Relaxed structures from a DFT study of N on O's site near the interface of amorphous HfO2 on amorphous InGaZn4O7

They can include metastable forms and reference structures, such as a clean host or a free molecule. Learned potentials proposed many of the starting structures, and made any amorphous part.

A periodic cell (Ga11Hf40In11NO156Zn44, charge +2, net moment 1 μB), relaxed in r2SCAN:
263
Lattice="11 0 0 0 11 0 0 0 26.5684" pbc="T T T"
N 4.242 8.668 0.393
O 0.002 7.164 0.568
O 3.029 6.594 0.663
In 1.434 2.539 0.859
O 6.639 8.926 0.889
O 9.665 9.501 0.86
Zn 7.337 7.093 1.13
Zn 0.131 10.79 1.051
O 6.169 5.542 1.322
O 5.187 0.024 1.502
Zn 5.895 1.835 1.479
O 1.385 4.531 1.456
O 1.788 9.962 1.646
In 7.925 10.473 1.604
Zn 2.745 8.344 1.703
O 10.834 1.595 2.007
Zn 4.432 5.995 2.021
Zn 3.322 0.079 2.115
Zn 10.165 7.931 2.191
O 7.78 1.43 2.293
O 2.611 1.862 2.468
O 5.365 3.283 2.591
Zn 5.444 9.166 2.566
O 8.883 4.125 2.69
Zn 6.912 4.38 2.722
Ga 9.271 2.357 2.778
O 8.416 7.269 2.78
O 4.244 7.743 2.982
Zn 1.447 5.169 3.238
O 3.429 5.39 3.639
O 7.024 9.942 3.566
Zn 0.966 1.822 3.702
O 0.096 6.507 3.652
In 3.705 3.206 3.755
O 10.243 9.171 3.912
O 4.017 10.531 3.959
In 9.028 5.718 4.133
Zn 5.788 0.248 4.393
O 1.678 3.513 4.439
O 9.941 1.866 4.511
Zn 8.202 8.703 4.476
O 7.079 4.889 4.644
O 2.177 8.336 4.553
Ga 3.593 6.984 4.694
Zn 10.141 10.936 4.717
Ga 0.389 7.955 4.773
O 5.02 2.05 5.028
O 1.284 0.298 5.071
Ga 2.743 10.019 5.125
Zn 6.353 3.362 5.48
O 8.269 7.203 5.679
O 5.026 7.35 5.799
Zn 1.032 4.686 5.92
O 10.037 4.964 5.872
Zn 9.554 3.067 6.1
Zn 6.527 6.139 6.13
O 8.879 10.383 6.09
O 2.386 6.093 6.257
O 6.004 10.843 6.388
Ga 1.186 1.358 6.617
O 0.091 7.931 6.58
O 7.759 2.424 6.731
Zn 4.681 1.315 6.778
Zn 5.36 8.984 6.764
Ga 7.69 0.508 6.929
O 0.453 2.995 6.928
O 5.333 4.477 6.89
O 3.288 9.506 6.854
In 9.451 6.574 7.338
O 2.853 1.151 7.389
Zn 10.189 9.564 7.352
Zn 3.713 5.307 7.492
Zn 1.983 7.674 7.545
O 0.109 0.291 7.679
O 7.595 5.554 7.996
In 6.58 3.665 8.427
O 6.345 8.357 8.39
Ga 2.656 10.475 8.426
O 5.222 2.026 8.525
O 7.709 0.281 8.743
Zn 0.626 3.886 8.719
O 10.677 5.574 8.738
O 9.405 8.396 8.746
O 3.486 6.915 8.841
O 1.476 9.096 8.839
O 2.591 4.161 8.904
Zn 3.314 2.373 9.197
Ga 0.216 0.929 9.412
Zn 4.618 8.375 9.467
Zn 5.761 0.53 9.596
O 4.185 10.271 9.574
In 6.709 6.486 9.65
O 2.025 0.798 9.807
O 10.636 2.594 9.796
In 7.724 9.357 9.799
O 5.327 4.91 10.057
In 10.951 8.936 10.291
Zn 8.271 1.367 10.418
O 7.351 3.125 10.416
In 3.274 5.547 10.444
O 10.108 10.871 10.375
Ga 10.274 5.92 10.471
O 8.42 6.132 10.893
O 5.995 8.041 10.909
O 4.041 2.095 11.074
O 0.539 7.111 11.078
O 6.905 10.99 11.083
Zn 5.561 3.361 11.37
O 8.939 8.867 11.501
In 3.279 10.993 11.46
Zn 8.408 4.272 11.632
O 10.412 4.546 11.718
Zn 10.743 2.617 11.753
O 1.584 9.792 11.923
O 2.277 4.634 12.086
O 3.706 6.907 12.129
Zn 2.04 7.948 12.195
Zn 9.438 10.621 12.24
O 9.078 1.585 12.292
Zn 2.673 2.728 12.304
Zn 8.31 7.394 12.559
Ga 5.141 7.99 12.642
O 4.687 9.849 12.637
O 1.022 1.807 12.926
Zn 6.441 10.781 12.931
Zn 0.527 5.451 13.083
O 5.148 4.022 13.185
O 6.557 7.042 13.43
O 3.646 0.881 13.505
O 8.186 4.099 13.559
Zn 3.514 5.163 13.568
Zn 1.058 10.814 13.683
O 6.544 1.617 13.771
O 1.384 7.102 13.799
Ga 8.286 2.271 13.866
O 9.562 6.64 13.881
O 10.214 9.951 13.877
Zn 6.507 5.106 13.954
O 2.983 3.043 14.309
O 7.169 9.588 14.285
Zn 10.741 8.107 14.351
O 10.934 4.232 14.63
Hf 4.864 2.269 14.715
O 4.524 8.189 14.685
Zn 4.104 10.21 14.686
O 2.203 9.676 14.884
Hf 1.12 2.635 14.958
O 9.342 1.525 15.178
Hf 9.292 5.234 15.346
O 3.108 5.69 15.403
Hf 2.574 7.663 15.443
Hf 8.759 10.319 15.37
Hf 6.533 7.828 15.537
O 0.979 0.803 15.559
O 7.275 5.878 15.616
O 4.781 0.658 15.986
O 5.103 3.738 16.053
O 8.478 8.333 16.111
O 8.198 3.74 16.226
O 0.659 7.922 16.178
O 7.542 0.468 16.529
O 10.255 9.98 16.629
O 1.86 3.271 16.75
Hf 1.321 10.249 16.863
O 5.378 6.569 17.005
O 5.87 9.101 16.994
Hf 3.384 4.613 17.135
O 9.827 6.012 17.123
Hf 8.739 2.058 17.228
O 2.925 8.769 17.183
Hf 6.62 4.717 17.388
Hf 10.1 8.017 17.478
Hf 5.864 0.062 17.665
O 1.952 0.688 18.054
O 10.267 3.509 18.062
Hf 4.481 7.92 18.198
O 10.172 1.024 18.291
O 7.257 2.859 18.339
O 2.958 6.229 18.275
Hf 0.92 2.295 18.502
O 4.897 4.271 18.501
O 7.698 5.791 18.733
O 0.34 9.379 18.652
O 8.751 8.658 18.921
O 7.51 0.286 18.998
O 4.755 9.871 18.97
O 5.098 1.484 19.201
O 2.33 3.804 19.17
Hf 9.575 5.1 19.183
O 0.279 6.832 19.322
Hf 9.375 10.597 19.561
O 5.665 7.421 19.838
Hf 4.199 3.226 20.089
Hf 1.855 5.676 20.062
Hf 7.22 1.983 20.315
Hf 7.679 7.707 20.331
O 8.658 3.628 20.388
Hf 1.077 8.766 20.379
O 0.645 1.997 20.51
O 2.397 10.311 20.529
Hf 4.353 10.968 20.544
O 2.78 7.57 20.561
O 10.962 4.663 20.743
O 8.993 1.111 20.849
O 8.985 6.391 20.941
O 5.904 3.4 21.117
O 10.885 10.343 21.053
O 3.332 1.666 21.177
O 3.576 4.998 21.166
O 8.367 9.504 21.29
O 6.17 0.497 21.429
Hf 10.025 2.729 21.568
Hf 4.7 7.39 21.657
Hf 1.588 0.7 21.823
O 4.686 9.448 21.902
O 10.931 7.994 22.082
O 6.699 8.009 22.205
O 1.409 5.974 22.314
Hf 10.246 5.876 22.449
O 5.737 5.88 22.643
O 7.861 2.522 22.682
Hf 9.864 9.873 22.836
Hf 6.539 10.065 22.754
O 10.86 1.159 22.95
O 1.774 3.323 23.008
Hf 6.56 4.07 22.975
O 1.667 9.732 22.969
Hf 3.01 4.742 23.137
O 10.31 3.933 23.208
O 3.533 7.23 23.314
O 8.284 5.498 23.447
Hf 1.513 7.739 23.476
O 4.644 3.486 23.643
O 8.269 10.891 23.555
O 2.377 1.017 23.77
O 8.789 8.312 23.839
Hf 7.12 7.067 24.112
O 5.735 0.544 24.237
Hf 0.57 2.491 24.482
O 10.981 6.726 24.511
Hf 7.796 1.529 24.65
O 5.84 8.789 24.585
O 10.833 9.622 24.707
Hf 4.049 1.918 24.863
Zn 9.162 4.163 24.914
O 2.544 5.687 24.914
O 7.207 3.585 24.975
Hf 1.845 10.455 24.966
O 9.57 2.107 25.116
O 5.615 6.084 25.269
O 2.263 8.465 25.256
Hf 3.979 7.196 25.395
O 2.414 2.894 25.621
Hf 9.843 8.109 25.671
O 3.67 0.011 25.772
O 0.016 4.129 25.754
O 8.192 6.993 25.936
O 0.825 0.867 26.054
Hf 5.588 10.26 26.057
O 7.322 0.337 26.285
Zn 5.934 4.382 26.29
O 5.16 2.567 26.366
Hf 1.123 5.68 26.399

A periodic cell (Ga11Hf40In11NO156Zn44, charge +4, net moment 1 μB), relaxed in r2SCAN:
263
Lattice="11 0 0 0 11 0 0 0 26.5684" pbc="T T T"
O 3.518 6.635 0.68
O 0.258 7.311 0.681
O 6.556 8.913 0.654
In 1.484 2.52 0.884
Zn 1.782 8.521 0.902
O 9.55 9.516 0.892
Zn 10.874 10.964 0.931
Zn 7.262 7.133 1.091
O 6.304 5.455 1.257
N 3.729 7.855 1.331
O 1.577 4.583 1.375
O 5.191 0.081 1.485
Zn 5.736 1.928 1.484
O 1.654 10.262 1.464
In 7.658 10.377 1.688
O 10.753 1.67 1.976
Zn 4.553 5.44 2.095
Zn 3.342 10.979 2.094
Zn 10.074 7.986 2.248
O 4.487 7.612 2.362
O 2.6 1.794 2.521
O 5.15 3.482 2.523
O 7.59 1.347 2.56
O 8.883 4.038 2.747
Zn 6.962 4.302 2.674
O 8.385 7.215 2.72
Ga 9.181 2.26 2.858
Zn 1.387 5.183 3.159
Zn 0.908 1.782 3.677
O 3.376 5.46 3.695
O 0.059 6.473 3.675
Zn 5.308 8.781 3.678
O 6.961 9.784 3.657
In 3.599 3.174 3.841
O 4.071 10.36 3.94
O 10.262 9.138 3.962
In 8.967 5.72 4.121
Zn 5.869 0.381 4.242
O 1.583 3.534 4.366
O 9.961 1.796 4.543
O 6.991 4.893 4.568
O 2.21 8.259 4.56
Zn 8.281 8.83 4.742
Ga 0.399 7.904 4.796
Zn 10.224 10.891 4.811
O 5.002 2.07 4.984
Ga 3.345 6.785 5.014
O 1.326 0.267 5.073
Ga 2.75 9.972 5.151
O 5.023 7.565 5.311
Zn 6.349 3.381 5.51
O 8.182 7.172 5.695
Zn 0.932 4.643 5.881
O 9.963 4.943 5.866
Zn 6.457 6.188 6.029
Zn 9.543 3.033 6.122
O 8.896 10.299 6.114
O 6.041 10.851 6.242
O 2.341 5.967 6.378
Ga 1.193 1.353 6.63
O 0.05 7.849 6.586
Zn 4.676 1.211 6.735
O 7.746 2.391 6.683
O 5.359 4.645 6.849
Zn 5.336 9.033 6.769
O 3.397 9.59 6.839
Ga 7.689 0.47 6.913
O 0.453 2.997 6.917
In 9.406 6.552 7.349
O 2.853 1.152 7.381
Zn 10.284 9.529 7.471
O 0.024 0.353 7.643
Zn 3.709 5.197 7.664
O 7.707 5.434 8.041
Zn 1.587 7.314 7.96
O 6.264 8.222 8.25
O 5.24 2.017 8.428
In 6.589 3.639 8.42
Ga 2.648 10.41 8.435
O 7.644 0.226 8.712
Zn 0.664 3.908 8.718
O 10.943 5.753 8.671
O 1.315 9.121 8.748
O 9.36 8.356 8.762
O 2.617 4.108 8.937
O 3.358 6.862 8.894
Zn 3.308 2.301 9.184
Ga 0.215 0.954 9.398
Zn 4.598 8.297 9.43
Zn 5.714 0.555 9.62
In 6.772 6.433 9.611
O 4.178 10.208 9.557
O 2.016 0.732 9.78
O 10.69 2.637 9.781
In 7.691 9.334 9.802
O 5.344 4.885 9.979
O 10.056 10.932 10.343
Zn 8.261 1.343 10.418
O 7.38 3.119 10.396
Ga 10.357 5.966 10.432
In 10.946 9.016 10.412
In 3.309 5.475 10.527
O 8.504 6.144 10.839
O 6.081 8.015 10.796
O 4.101 2.06 10.99
O 0.605 7.158 11.039
O 6.894 10.993 11.074
Zn 5.598 3.326 11.358
O 8.958 8.905 11.506
In 3.33 10.972 11.505
Zn 8.472 4.283 11.6
O 10.476 4.583 11.666
Zn 10.801 2.649 11.75
O 1.576 9.798 11.899
O 2.306 4.572 12.12
O 3.747 6.918 12.062
Zn 2.104 7.965 12.182
O 9.101 1.638 12.268
Zn 9.401 10.678 12.256
Zn 2.783 2.641 12.406
Zn 8.349 7.397 12.539
Ga 5.201 7.965 12.549
O 4.722 9.744 12.559
Zn 6.382 10.8 12.934
O 1.032 1.829 12.958
O 5.155 4.016 13.138
Zn 0.566 5.461 13.083
O 3.732 0.956 13.419
O 6.582 7.043 13.374
O 8.21 4.138 13.525
Zn 3.503 5.095 13.642
Zn 1.056 10.885 13.692
O 6.565 1.633 13.759
Ga 8.29 2.31 13.839
O 1.409 7.131 13.774
Zn 6.507 5.102 13.928
O 9.593 6.681 13.864
O 10.225 9.996 13.864
Zn 10.776 8.151 14.318
O 7.168 9.606 14.272
O 2.969 3.198 14.423
O 10.937 4.282 14.629
Zn 4.094 10.269 14.58
Hf 4.829 2.231 14.664
O 4.537 8.211 14.704
O 2.204 9.739 14.867
Hf 1.136 2.696 14.971
O 9.335 1.549 15.153
Hf 9.3 5.291 15.336
Hf 8.752 10.351 15.347
O 3.124 5.769 15.426
Hf 2.598 7.729 15.411
Hf 6.512 7.856 15.504
O 0.992 0.865 15.604
O 7.274 5.912 15.578
O 4.78 0.678 15.992
O 5.117 3.766 16.016
O 8.483 8.367 16.097
O 8.217 3.787 16.209
O 0.659 7.994 16.161
O 7.555 0.483 16.534
O 10.244 10.045 16.631
O 1.825 3.312 16.811
Hf 1.322 10.285 16.856
O 5.399 6.574 17.014
O 5.891 9.104 17.003
Hf 3.402 4.601 17.062
O 9.848 6.06 17.134
Hf 8.761 2.091 17.174
O 2.924 8.771 17.187
Hf 6.603 4.727 17.341
Hf 10.076 8.081 17.428
Hf 5.865 0.064 17.634
O 1.948 0.698 18.097
O 10.261 3.533 18.053
Hf 4.486 7.932 18.181
O 10.154 1.061 18.307
O 7.253 2.837 18.292
O 2.973 6.199 18.274
Hf 0.92 2.311 18.509
O 4.887 4.261 18.481
O 7.692 5.773 18.715
O 0.32 9.413 18.663
O 8.761 8.668 18.941
O 7.498 0.248 19.012
O 4.738 9.881 18.954
Hf 9.555 5.11 19.146
O 5.095 1.494 19.2
O 2.32 3.781 19.232
O 0.341 6.888 19.427
Hf 9.387 10.62 19.54
O 5.687 7.461 19.857
Hf 1.926 5.698 20.001
Hf 4.187 3.223 20.058
Hf 7.213 1.985 20.238
Hf 7.686 7.746 20.341
O 8.646 3.627 20.361
Hf 1.06 8.738 20.367
O 0.618 1.992 20.542
O 2.825 7.589 20.535
Hf 4.334 10.975 20.516
O 2.389 10.292 20.552
O 10.953 4.674 20.743
O 8.971 1.101 20.858
O 8.992 6.416 20.907
O 5.904 3.396 21.087
O 10.89 10.324 21.081
O 3.316 1.664 21.179
O 3.579 5.026 21.184
O 8.367 9.523 21.34
O 6.165 0.523 21.407
Hf 9.977 2.724 21.559
Hf 4.694 7.434 21.635
Hf 1.583 0.693 21.802
O 4.695 9.478 21.902
O 10.894 8.021 22.194
Hf 10.293 5.853 22.345
O 6.697 8.053 22.272
O 1.403 6.051 22.391
O 5.73 5.91 22.628
O 7.888 2.555 22.68
Hf 6.542 10.134 22.713
Hf 6.546 4.082 22.901
Hf 9.854 9.934 22.851
O 10.855 1.121 22.982
O 1.791 3.398 23.061
Hf 3.027 4.81 23.141
O 1.754 9.729 23.052
O 10.308 3.941 23.199
O 3.501 7.274 23.329
O 8.306 5.551 23.389
O 4.648 3.514 23.626
Hf 1.447 7.787 23.58
O 8.26 10.934 23.579
O 2.369 1.064 23.778
O 8.72 8.43 23.985
Hf 7.164 7.045 24.091
O 5.745 0.558 24.24
Hf 0.541 2.511 24.459
Hf 7.788 1.581 24.649
O 10.988 6.755 24.681
O 5.572 8.749 24.698
O 10.909 9.556 24.733
Hf 4.02 1.969 24.828
O 7.198 3.624 24.912
Zn 9.124 4.217 24.862
O 2.61 5.749 24.999
Hf 1.857 10.533 24.994
O 9.554 2.152 25.113
O 5.643 6.086 25.223
Hf 4.141 7.334 25.253
O 2.353 8.508 25.461
O 2.392 2.935 25.633
Hf 9.776 8.145 25.726
O 3.67 0.047 25.807
O 10.939 4.158 25.761
O 8.257 6.871 25.944
O 0.76 0.952 25.994
Hf 5.628 10.381 26.085
Zn 5.981 4.395 26.218
O 5.137 2.614 26.34
Hf 1.078 5.624 26.281
O 7.327 0.461 26.353

A periodic cell (Ga11Hf40In11NO156Zn44, charge +3), relaxed in r2SCAN:
263
Lattice="11 0 0 0 11 0 0 0 26.5684" pbc="T T T"
O 3.367 6.377 0.625
O 0.247 7.333 0.682
Zn 10.85 0.026 0.834
In 1.447 2.586 0.857
O 6.556 8.976 0.854
O 9.602 9.531 0.905
Zn 1.838 8.479 0.989
Zn 7.28 7.147 1.147
N 3.65 7.767 1.057
O 1.691 10.322 1.06
O 6.33 5.462 1.282
O 1.445 4.589 1.416
O 5.132 0.044 1.458
Zn 5.78 1.907 1.512
In 7.841 10.498 1.635
Zn 3.239 0.065 2.003
O 10.761 1.674 1.962
Zn 4.582 5.551 2.141
O 4.394 7.628 2.241
Zn 10.101 7.972 2.254
O 7.655 1.477 2.363
O 2.564 1.839 2.487
O 5.169 3.469 2.531
Zn 5.39 9.232 2.557
O 8.907 4.117 2.722
Zn 6.956 4.3 2.712
Ga 9.216 2.343 2.812
O 8.381 7.291 2.798
Zn 1.411 5.193 3.202
O 6.982 9.918 3.565
Zn 0.901 1.796 3.684
O 3.394 5.438 3.72
O 0.055 6.476 3.684
In 3.613 3.17 3.836
O 3.994 10.382 3.808
O 10.303 9.149 3.928
In 8.977 5.722 4.154
Zn 5.737 0.226 4.37
O 1.599 3.523 4.394
O 9.932 1.807 4.508
O 7.028 4.834 4.619
O 2.221 8.23 4.551
Zn 8.174 8.738 4.569
Ga 0.404 7.91 4.799
Zn 10.165 10.89 4.763
O 1.317 0.257 5.042
O 4.974 2.007 4.988
Ga 3.4 6.786 5.018
Ga 2.77 9.948 5.092
Zn 6.331 3.312 5.504
O 5.014 7.362 5.624
O 8.212 7.171 5.685
Zn 0.933 4.621 5.913
O 9.967 4.921 5.884
Zn 9.521 3.015 6.118
Zn 6.472 6.106 6.105
O 8.855 10.284 6.067
O 5.999 10.804 6.319
O 2.317 5.97 6.381
Ga 1.176 1.31 6.611
O 0.067 7.861 6.592
O 7.734 2.356 6.69
Zn 5.328 8.941 6.749
Zn 4.656 1.219 6.771
O 3.368 9.585 6.808
Ga 7.673 0.438 6.912
O 0.426 2.949 6.914
O 5.304 4.472 6.864
O 2.83 1.15 7.391
In 9.404 6.543 7.351
Zn 10.201 9.52 7.405
O 0.035 0.293 7.645
Zn 3.694 5.173 7.634
Zn 1.732 7.426 7.815
O 7.601 5.473 7.967
O 6.307 8.277 8.318
In 6.556 3.614 8.426
Ga 2.659 10.42 8.423
O 5.221 1.976 8.476
O 7.677 0.219 8.718
Zn 0.623 3.865 8.716
O 10.803 5.641 8.694
O 9.378 8.348 8.755
O 1.392 9.094 8.785
O 2.579 4.103 8.936
O 3.406 6.855 8.876
Zn 3.291 2.304 9.203
Ga 0.212 0.912 9.396
Zn 4.608 8.31 9.446
Zn 5.73 0.512 9.621
In 6.734 6.426 9.615
O 4.175 10.21 9.562
O 2.012 0.729 9.791
O 10.654 2.585 9.788
In 7.692 9.313 9.799
O 5.319 4.868 9.993
Zn 8.267 1.334 10.406
O 7.364 3.105 10.393
Ga 10.32 5.925 10.445
In 10.948 8.963 10.365
O 10.071 10.882 10.351
In 3.278 5.479 10.51
O 8.461 6.114 10.841
O 6.051 7.984 10.836
O 4.07 2.068 11.016
O 0.585 7.112 11.046
O 6.904 10.97 11.078
Zn 5.576 3.323 11.362
O 8.95 8.865 11.499
In 3.316 10.969 11.509
Zn 8.441 4.259 11.611
O 10.444 4.551 11.688
Zn 10.784 2.619 11.753
O 1.57 9.784 11.907
O 2.282 4.575 12.114
O 3.723 6.888 12.098
Zn 2.083 7.954 12.186
Zn 9.4 10.639 12.241
O 9.088 1.607 12.268
Zn 2.76 2.646 12.409
Zn 8.32 7.375 12.538
Ga 5.177 7.952 12.57
O 4.709 9.738 12.563
Zn 6.373 10.787 12.932
O 1.02 1.822 12.972
O 5.15 4.014 13.146
Zn 0.561 5.452 13.072
O 3.722 0.948 13.436
O 6.563 7.032 13.401
O 8.198 4.121 13.538
Zn 3.497 5.116 13.627
Zn 1.048 10.878 13.693
O 6.554 1.623 13.758
Ga 8.283 2.29 13.837
O 1.397 7.125 13.786
O 9.578 6.675 13.865
O 10.218 9.988 13.866
Zn 6.5 5.09 13.951
Zn 10.764 8.143 14.32
O 7.165 9.599 14.275
O 2.965 3.207 14.412
O 10.943 4.284 14.637
Zn 4.087 10.273 14.586
Hf 4.821 2.236 14.663
O 4.53 8.218 14.714
O 2.196 9.743 14.878
Hf 1.141 2.701 14.979
O 9.335 1.545 15.154
Hf 9.304 5.288 15.341
Hf 8.748 10.347 15.348
O 3.127 5.774 15.432
Hf 2.592 7.732 15.42
Hf 6.511 7.855 15.514
O 0.991 0.873 15.62
O 7.28 5.909 15.592
O 4.777 0.689 16.002
O 5.121 3.773 16.02
O 8.479 8.367 16.106
O 8.231 3.784 16.217
O 0.657 7.995 16.168
O 7.548 0.491 16.522
O 10.242 10.044 16.631
O 1.846 3.319 16.815
Hf 1.323 10.291 16.865
O 5.402 6.582 17.02
O 5.89 9.113 17.008
Hf 3.414 4.62 17.078
O 9.856 6.064 17.132
Hf 8.768 2.082 17.177
O 2.924 8.774 17.195
Hf 6.618 4.733 17.348
Hf 10.079 8.084 17.436
Hf 5.864 0.076 17.637
O 1.966 0.696 18.107
O 10.275 3.537 18.062
Hf 4.492 7.94 18.193
O 10.176 1.064 18.299
O 7.264 2.852 18.291
O 2.991 6.216 18.296
Hf 0.938 2.315 18.511
O 4.905 4.273 18.487
O 7.706 5.783 18.718
O 0.322 9.426 18.668
O 8.768 8.675 18.946
O 7.52 0.274 18.993
O 4.731 9.896 18.957
O 5.099 1.508 19.195
O 2.337 3.795 19.237
Hf 9.573 5.119 19.15
O 0.352 6.899 19.419
Hf 9.399 10.631 19.55
O 5.705 7.489 19.864
Hf 1.929 5.704 20.03
Hf 4.207 3.235 20.065
Hf 7.235 2.016 20.23
O 8.658 3.653 20.363
Hf 7.701 7.758 20.356
Hf 1.067 8.752 20.375
O 0.646 2.001 20.538
Hf 4.346 10.989 20.526
O 2.83 7.607 20.567
O 2.405 10.299 20.604
O 10.967 4.69 20.739
O 8.991 1.135 20.835
O 9.003 6.424 20.927
O 5.923 3.407 21.098
O 10.899 10.341 21.087
O 3.342 1.676 21.198
O 3.617 5.04 21.173
O 8.378 9.547 21.329
O 6.195 0.547 21.375
Hf 10.008 2.747 21.551
Hf 4.718 7.456 21.662
Hf 1.602 0.719 21.839
O 4.735 9.509 21.916
O 10.944 8.017 22.182
O 6.718 8.075 22.293
Hf 10.311 5.887 22.366
O 1.442 6.029 22.353
O 5.779 5.921 22.615
O 7.916 2.572 22.681
Hf 6.62 10.166 22.662
Hf 6.574 4.099 22.922
Hf 9.934 9.93 22.892
O 10.864 1.178 22.966
O 1.834 3.37 23.008
Hf 3.06 4.793 23.121
O 1.645 9.761 23.114
O 10.344 3.967 23.189
O 8.338 5.566 23.447
O 3.577 7.303 23.352
O 4.68 3.51 23.626
Hf 1.555 7.765 23.556
O 8.324 10.95 23.552
O 2.362 1.057 23.825
O 8.787 8.407 23.947
Hf 7.162 7.077 24.121
O 5.801 0.527 24.209
Hf 0.576 2.551 24.439
Hf 7.821 1.586 24.63
O 0.036 6.797 24.659
Hf 4.03 1.976 24.835
O 5.646 8.684 24.817
O 10.824 9.717 24.845
O 7.214 3.616 24.923
Zn 9.157 4.221 24.861
O 2.584 5.761 24.907
O 9.572 2.19 25.113
Hf 1.846 10.53 25.1
O 5.668 6.038 25.226
Hf 4.129 7.246 25.396
O 2.321 8.478 25.404
O 2.454 2.994 25.629
O 0 4.199 25.737
Hf 9.829 8.164 25.712
O 3.724 0.051 25.766
O 0.763 1.07 25.973
O 8.228 7.001 25.988
Hf 5.644 10.355 26.029
O 7.373 0.391 26.293
O 5.189 2.555 26.346
Zn 6.003 4.367 26.257
Hf 1.135 5.673 26.306
